Computed values

Task: estimate the DFT-HSE06 result for a complex of an aluminum dopant on a magnesium site and a hydrogen interstitial in magnesium monoxide [Fm-3m, cubic] (charge +1, spin 1/2, about Cs symmetry, nucleus: O with 1 H at 1.97 Å and 6 Mg at 2.06 to 2.18 Å, 1.97 Å from the atom with the most spin) (remark: this charge is never the stable one).
Answer: ¹⁷O hyperfine coupling (Axx + Ayy + Azz)/3 -68.5 MHz, ¹⁷O anisotropic hfi parameter (A∥ − a)/2 -16.5 MHz, ¹⁷O CQ -0.35 MHz, η_EFG 0.06, integrated spin magnetization in the atom's Voronoi volume 0.097 electrons and PAW-sphere s spin population of the atom 0.008 electrons

Task: estimate the DFT-HSE06 result for a complex of a sulfur dopant on an oxygen site and a titanium dopant on a hafnium site in monoclinic hafnium dioxide [P2₁/c, monoclinic] (charge +1, spin 1/2, on the O site with 3 Hf at a mean 2.08 Å, about C1 symmetry, nucleus: O with 3 Hf at 2.07 to 2.13 Å, 3.05 Å from the atom with the most spin) (remark: this charge is never the stable one).
Answer: ¹⁷O hyperfine coupling (Axx + Ayy + Azz)/3 -6.39 MHz, ¹⁷O anisotropic hfi parameter (A∥ − a)/2 -3.92 MHz, ¹⁷O CQ 1.90 MHz, η_EFG 0.58, integrated spin magnetization in the atom's Voronoi volume 0.027 electrons and PAW-sphere s spin population of the atom 0.001 electrons

Task: estimate the r²SCAN on HSE06 geometries result for a complex of a phosphorus dopant on a silicon site and a titanium dopant on a hafnium site in hafnon (hafnium(IV) silicate) (charge -3, spin 1, about C1 symmetry, nucleus: O with 1 P at 1.56 Å and 1 Hf at 2.05 Å, 2.83 Å from the atom with the most spin) (remark: in a test radical the isotropic part was over 25% off the all-electron value).
Answer: ¹⁷O hyperfine coupling (Axx + Ayy + Azz)/3 -14.7 MHz and ¹⁷O anisotropic hfi parameter (A∥ − a)/2 -2.37 MHz

Task: estimate the PBEsol on HSE06 geometries result for Nb on Zr's site next to a vacancy of O in monoclinic ZrO2 [P21/c] (charge -1, spin 1, on the O site with 4 Zr at a mean 2.21 Å, about C1 symmetry, nucleus: O with 2 Zr at 2.01 to 2.09 Å and 1 Nb at 2.14 Å, 2.14 Å from the atom with the most spin).
Answer: ¹⁷O hyperfine coupling (Axx + Ayy + Azz)/3 3.01 MHz, ¹⁷O anisotropic hfi parameter (A∥ − a)/2 -1.33 MHz, ¹⁷O CQ -1.37 MHz and integrated spin magnetization in the atom's Voronoi volume 0.070 electrons

Task: estimate the PBEsol on HSE06 geometries result for a complex of a tungsten dopant on a hafnium site and an oxygen interstitial in hafnium zirconate [Pc, monoclinic] (polar orthorhombic phase, Hf and Zr in alternate (001) planes, charge +1, spin 1/2, about C1 symmetry, nucleus: O with 1 W at 1.91 Å, 1 O at 1.97 Å, 1 Hf at 2.18 Å and 1 Zr at 2.46 Å, part of the defect, 1.97 Å from the atom with the most spin) (remark: this charge is never the stable one).
Answer: ¹⁷O hyperfine coupling (Axx + Ayy + Azz)/3 -49.9 MHz, ¹⁷O anisotropic hfi parameter (A∥ − a)/2 -56.2 MHz and integrated spin magnetization in the atom's Voronoi volume 0.351 electrons

Task: estimate the DD-PBE0 on HSE06 geometries result for a complex of a germanium dopant on an indium site and a magnesium dopant on an indium site in bixbyite indium sesquioxide (charge +1, spin 1/2, on the In site with 6 O at a mean 2.18 Å and the In site with 6 O at a mean 2.19 Å, about C1 symmetry, nucleus: O with 1 Mg at 2.09 Å and 3 In at 2.21 to 2.23 Å, 2.53 Å from the atom with the most spin) (remark: a lower, rearranged state exists).
Answer: ¹⁷O hyperfine coupling (Axx + Ayy + Azz)/3 -29.4 MHz, ¹⁷O anisotropic hfi parameter (A∥ − a)/2 -25.3 MHz, ¹⁷O CQ -1.92 MHz and integrated spin magnetization in the atom's Voronoi volume 0.150 electrons

Q: What does DD-PBE0 on HSE06 geometries give for a complex of a zirconium dopant on an aluminum site and a zirconium dopant on an aluminum site in alpha-aluminium oxide [R-3c, rhombohedral] (charge +1, spin 1/2, about D3 symmetry, nucleus: O with 4 Al at 1.81 to 1.98 Å, 4.49 Å from the atom with the most spin, mean of 6 alike)?
A: The ¹⁷O hyperfine coupling (Axx + Ayy + Azz)/3 is -0.84 MHz, the ¹⁷O anisotropic hfi parameter (A∥ − a)/2 is -0.24 MHz, the ¹⁷O CQ is 2.57 MHz and the integrated spin magnetization in the atom's Voronoi volume is 0.001 electrons.

Q: What does DD-PBE0 on HSE06 geometries give for Mn on La's site in hexagonal La2O3 [P-3m1] (charge +2, spin 1, about C3v symmetry, nucleus: O with 6 La at 2.46 to 2.86 Å, 5.83 Å from the atom with the most spin, mean of 3 alike)?
A: The ¹⁷O hyperfine coupling (Axx + Ayy + Azz)/3 is -0.42 MHz, the ¹⁷O anisotropic hfi parameter (A∥ − a)/2 is -0.20 MHz, the ¹⁷O CQ is 0.75 MHz and the integrated spin magnetization in the atom's Voronoi volume is 0.002 electrons.